Crystal	Space group	System	Theory	Ionization energy [eV]
(11-20)-oriented Pb₃SSeTe surface	P3m1, trigonal	d_slab = 6.4 Å	HSE06@PBE	4.7
sodium bismuth disulfide (NaBiS₂)	R-3m, rhombohedral	(11-20) facet, d_slab = 12.0 Å	PBEsol	4.8
(11-20)-oriented ordered Mg₀.₂Zn₀.₈S surface	R3m, rhombohedral	d_slab = 3.8 Å	PBEsol+D3(BJ)	6.1
CaMgS2	R-3m	(11-20) surface, 5.7 Å film	HSE06@PBE	5.0
antifluorite Li2S	Fm-3m	(111) surface, 16.5 Å film	PBE	4.6
thallous iodide (TlI)	-	(110)-oriented slab, slab thickness of about 15 Å	PBEsol	5.4
aluminium antimonide (AlSb)	-	(110)-oriented slab, thickness ~9 Å, As replacing the outermost Sb atoms	HSE06@PBE	5.3
Hg2ZnTe3	Imm2	(010) surface, 13.3 Å film	HSE06	5.4